DFT results

| formula | symmetry | theory | compression modulus [GPa] |
|---|---|---|---|
| Ti3NbPd2 | P4/mmm | PET-OMat-S (machine-learned potential) | 144 |
| ScAl4Sb3P2 | P1 | PET-OMat-S (machine-learned potential) | 55 |